{"formula": "CO₂ on unpassivated, bare Ta(110)", "case": "coverage 0.81 per nm², reacted: split into CO (on Ta) and O (on Ta), 1 C-O bond opened", "xc": "rev-vdW-DF2", "remark": "the same calculation in r2SCAN+rVV10 missed its lab check; other products may be lower", "ΔE_ads, reactive, from the gas phase (exothermic < 0) [eV]": -4.77}
{"formula": "SiBr₄/monoclinic HfO₂(1̄11) adsorption system, bare surface", "case": "coverage 0.76 per nm², reacted: split into SiBr3 (on Hf and O) and Br (on Hf), 1 Br-Si bond opened", "xc": "r²SCAN+rVV10", "remark": "not checked against measurements; other products may be lower", "ΔE_ads, reactive, from the gas phase (exothermic < 0) [eV]": -3.16}
{"formula": "RuO₄ on unpassivated, bare Ti(0001)", "case": "coverage 0.84 per nm², reacted: split into RuO (on Ti) and 3 × O (on Ti), 3 Ru-O bonds opened", "xc": "rev-vdW-DF2", "remark": "the same calculation in r2SCAN+rVV10 missed its lab check; the program warned about an electronic state; other products may be lower", "ΔE_ads, reactive, from the gas phase (exothermic < 0) [eV]": -19.04}
{"formula": "PH₃ on unpassivated, bare Ni(100)", "case": "coverage 1.04 per nm², reacted: split into P (on Ni) and 3 × H (on Ni), 3 P-H bonds opened", "xc": "rev-vdW-DF2", "remark": "the same calculation in r2SCAN+rVV10 missed its lab check; other products may be lower", "ΔE_ads, reactive, from the gas phase (exothermic < 0) [eV]": -3.75}
{"formula": "EtSH adsorbed on bare anatase TiO2(001)", "case": "coverage 0.78 per nm², reacted: split into C2H5S (on Ti) and H (on O), 1 S-H bond opened", "xc": "rev-vdW-DF2//r²SCAN+rVV10", "remark": "not checked against measurements; the real surface's reconstruction is left out; the surface is metastable, as it has a lower form; other products may be lower", "ΔE_ads, reactive, from the gas phase (exothermic < 0) [eV]": -1.60}
{"formula": "W(NtBu)2(NMe2)2 adsorbed on bare AlN(10-10)", "case": "coverage 0.59 per nm², reacted: split into WC10H24N3 (on Al and N) and C2H6N (on Al), 1 W-N bond opened", "xc": "HSE06-D3//r²SCAN+rVV10", "remark": "not checked against measurements; other products may be lower", "ΔE_ads, reactive, from the gas phase (exothermic < 0) [eV]": -5.63}
{"formula": "SiH(NMe2)3 adsorbed on bare β-Si3N4(0001)", "case": "coverage 0.67 per nm², reacted: split into SiC6H18N3 (on N and Si) and H (on N), 1 C-H bond opened", "xc": "r²SCAN+rVV10", "remark": "not checked against measurements; the surface is metastable, as it has a lower form; other products may be lower", "ΔE_ads, reactive, from the gas phase (exothermic < 0) [eV]": -6.42}
{"formula": "SiHMe3 adsorbed on Ge(100)-(2×1), with one OH and one H on each dimer, and every OH on the same side of the row", "case": "coverage 0.78 per nm², reacted: split into SiC3H10O (with OH from the surface, unbound) and H (on Ge), 1 Si-H bond opened", "xc": "ωB97M-V//r²SCAN+rVV10", "remark": "not checked against measurements; other products may be lower", "ΔE_ads, reactive, from the gas phase (exothermic < 0) [eV]": -1.54}
{"formula": "adsorbed PH₃ on clean RuO₂(110)", "case": "coverage 0.85 per nm², reacted: split into PH2 (on O and Ru) and H (on Ru), 1 P-H bond opened", "xc": "vdW-DF2", "remark": "the same calculation in r2SCAN+rVV10 missed its lab check; other products may be lower", "ΔE_ads, reactive, from the gas phase (exothermic < 0) [eV]": -1.32}
{"formula": "InMe3 adsorbed on fluorinated wurtzite ZnO(0001), with 5.6 bridging F per nm²", "case": "coverage 0.92 per nm², reacted: split into InC2H6 (on F) and CH3 (on Zn), 1 In-C bond opened", "xc": "r²SCAN+rVV10", "remark": "not checked against measurements; the slab has an unscreened polarization field; other products may be lower", "ΔE_ads, reactive, from the gas phase (exothermic < 0) [eV]": -2.17}
{"formula": "NF₃ adsorbed on hydroxylated bixbyite In₂O₃(111) with 3.4 × 10¹⁴ bridging OH per cm²", "case": "coverage 0.56 per nm², reacted: split into NO (with O from the surface, on O) and 3 × F (on In), 3 F-N bonds opened", "xc": "r²SCAN+rVV10", "remark": "not checked against measurements; other products may be lower", "ΔE_ads, reactive, from the gas phase (exothermic < 0) [eV]": -5.50}
{"formula": "HCOOH adsorbed on the clean La₂O₃(0001) surface of the hexagonal phase", "case": "coverage 0.83 per nm², reacted: split into CHO2 (on La) and H (on O), 1 O-H bond opened", "xc": "RPBE-D3//r²SCAN+rVV10", "remark": "other products may be lower", "ΔE_ads, reactive, from the gas phase (exothermic < 0) [eV]": -1.43}
{"formula": "tricarbonyl(1,3-cyclohexadiene)ruthenium adsorbed on bare Cu2O(111)", "case": "coverage 0.81 per nm², reacted: split into RuC3O3 (on Cu and O) and C6H8 (on Cu), 4 Ru-C bonds opened", "xc": "ωB97M-V//r²SCAN+rVV10", "remark": "not checked against measurements; other products may be lower", "ΔE_ads, reactive, from the gas phase (exothermic < 0) [eV]": -1.43}